DFT results

Fm-3m InTe(110) on Fd-3m Ca2Nb2O7(110); r2SCAN+rVV10; shortest distance across: 2.15 Å; interface dipole: 1.10 eV